With GGA-PBEsol, we obtain for the (10-10) surface plane of MoPt5 (P-62m, No. 189) (slab thickness = 8.3 Å) a DOS near EF (about ±0.2 eV) of 1.201 states/eV per atom.

Calculations on the (10-11) surface plane of U2N3 (P-3m1, No. 164) (slab thickness = 8.3 Å) with PBEsol+SOC yield a DOS near EF (about ±0.2 eV) of 1.586 states/eV per atom, a maximum site-projected spin moment of 1.385 Bohr magnetons and a largest orbital moment magnitude on any atom of 1.759 Bohr magnetons.

With PET-OMat-S (machine-learned potential), we obtain for TaW3Mo4 (P2/m, No. 10) a Debye temperature from elastic wave velocities of 373.6 K.

Calculations on the V_Zn^{×} defect in Ti4ZnGe7 (I-4m2, No. 119) (cell size N_atoms = 48) with HSE yield a DOS near EF (about ±0.4 eV) of 0.357 states/eV per atom.

With HSE12, we obtain for the (11-20) surface plane of KTe (P6_3/mmc, No. 194) (slab thickness = 8.3 Å) a calculated band-gap energy of 1.8 eV.

Calculations on PdNi2 (Immm, No. 71) with MACE-MPA-0 (machine-learned potential) yield a formation energy per atom of 0.0 eV/atom.

With r2SCAN+rVV10, we obtain for the (100) surface plane of V2Al3 (P4/m, No. 83) (slab thickness = 9.0 Å) a vacuum work function of 4.0 eV.

Calculations on NbRu2Zn (Immm, No. 71) with HSE03 yield a V/N of 14 Å³ per atom.

Calculations on CoV2Se4 (C2/m, No. 12) with r²SCAN yield a calculated band-gap energy of 0.0 eV.

Calculations on the In_Zr defect (12-fold site) in Zr5Te4 (I4/m, No. 87) (1/15 substitution) with HSE yield a substitution energy E_sub of 0.9 eV.

Calculations on the V_Ag^{×} defect in a sheet of AgBSe2 (cell size N_atoms = 32) with HSE yield a calculated maximum gap around the Fermi energy of 2.234 eV and a calculated HOMO-LUMO gap of 0.000 eV.

Calculations on ScCo2NiC (P4/mmm, No. 123) with r2SCAN+rVV10 yield a DOS near EF (about ±0.4 eV) of 0.627 states/eV per atom.

Calculations on Mg4CuZn (I422) with mBEEF (remark: doubtful: it includes the strain energy of another functional's geometry) yield a formation energy per atom of -0.1 eV/atom.

Calculations on the (100) surface plane of KSnBr3 (Cmcm, No. 63) (slab thickness = 6.4 Å) with GGA-PBEsol yield a surface energy of 0.2 J m-2.

With r²SCAN, we obtain for the (001) surface plane of Pt6Ni5P (Immm, No. 71) (slab thickness = 11.5 Å) a vacuum work function of 5.2 eV.

Calculations on the (001) surface plane of Ta2RuPt (C2/m, No. 12) (slab thickness = 4.8 Å) with r²SCAN (remark: doubtful) yield a DOS near EF (about ±0.2 eV) of 0.995 states/eV per atom.

Calculations on wolframite-type ScTaO4 (P2/c) with DD-r2SCANH yield a calculated maximum gap around the Fermi energy of 6.626 eV and a calculated HOMO-LUMO gap of 6.626 eV.

Calculations on BaLaFeO4 (I4mm, No. 107) with r²SCAN yield a DOS near EF (about ±0.2 eV) of 0.167 states/eV per atom, a spin polarization near EF of -65.40 % and a maximum site-projected spin moment of 3.812 Bohr magnetons.

Calculations on the (110) surface plane of Ti2TaGe (P4/mmm, No. 123) (slab thickness = 11.7 Å) with LDA yield a DOS near EF (about ±0.2 eV) of 1.012 states/eV per atom.

Calculations on SrMnP (P4/nmm, No. 129) with PBEsol+DMFT yield a maximum dynamically screened moment of a d shell in the paramagnetic state of 1.657 Bohr magnetons and a max. instantaneous d moment of 2.448 Bohr magnetons.

Calculations on the V_Mo^{×} defect (site 2 of 4) in Mo4SSe5Te2 (P1, No. 1) (24-atom cell, chemical potentials of the pure elements) with HSE (remark: doubtful: it includes the strain energy of another functional's geometry) yield a formation energy of 4.4 eV.

With PET-OMat-S (machine-learned potential), we obtain for RbK2TiCl6 (R-3) a V/N of 32 Å³ per atom.

With HISS+SOC, we obtain for the (010) surface plane of ZrO2 (C2/m, No. 12) (slab thickness = 7.4 Å) an E_vac − E_VBM of 7.9 eV.

Calculations on the Cu_i^{×} defect in Pb6STe5 (P-1, No. 2) (24-atom cell, chemical potentials of the pure elements) with SCAN+rVV10 (remark: doubtful: it includes the strain energy of another functional's geometry) yield a formation energy of 1.1 eV.

Calculations on a neutral C-on-Si antisite in V2CSi (P63/mmc) (32-atom cell, from the pure elements) with r²SCAN yield a formation energy of 2.7 eV.

With LDA, we obtain for CsRbHg2 (P-1, No. 2) a DOS near EF (about ±0.4 eV) of 0.624 states/eV per atom.

With HSE, we obtain for Cs3KSc2In2O8 (C2/m) a V/N of 16 Å³ per atom.

Calculations on the La_Sr defect in Sr3Ni4Sb4 (I-42m, No. 121) (1/9 substitution) with PET-OMAD-S (machine-learned potential) yield a substitution energy E_sub of -0.3 eV.

Calculations on Ti5S4 (I4/m) with LDA yield a DOS near EF (about ±0.4 eV) of 0.761 states/eV per atom.

With r²SCAN, we obtain for the V_Ge^{×} defect (4-fold site) in HfGe4SiN8 (R3m, No. 160) (cell size N_atoms = 28) (remark: doubtful) a total spin moment per cell of 4 Bohr magnetons.

Calculations on the Ga_i^{×} defect in Ba3CaGa3 (P6_3/mmc, No. 194) (cell size N_atoms = 42) with r²SCAN yield a DOS near EF (about ±0.4 eV) of 0.552 states/eV per atom.

Calculations on the Si_i^{×} defect in Y4SiSbTe2 (P2/m, No. 10) (cell size N_atoms = 32) with r²SCAN yield a largest displacement of a host atom of 0.571 Å.